intermetallic TiNiPd2 (space group No. 63) was studied in r²SCAN, where its mass density equals 9.69 g/cm³, its decomposition energy ΔEd (compound minus competing phases) equals 37 meV atom⁻¹, its E_coh equals 4.94 eV/atom and its electronic DOS g(EF) equals 0.24 per eV per atom.